r²SCAN+rVV10 gives a CoSi₂(110)/Pca2_1-Hf₀.₅Zr₀.₅O₂(001)/CoSi₂(110) heterostructure under short-circuit boundary conditions (8 cation planes thick, ordered alloy, fluorite-type CoSi2 strained to fit the film, abrupt single-domain model, polarization counted from cubic fluorite, at the interface that the polarization points toward) (remark: not checked against measurements; the film reconstructed here) an areal density of contacts from the film's Zr to the electrode's Co of 5.0 per nm², a shortest length of contacts from the film's Zr to the electrode's Co of 2.46 Å, a mean length of contacts from the film's Zr to the electrode's Co of 2.76 Å, an areal density of contacts from the film's Zr to the electrode's Si of 8.8 per nm², a shortest length of contacts from the film's Zr to the electrode's Si of 2.75 Å and a mean length of contacts from the film's Zr to the electrode's Si of 2.99 Å.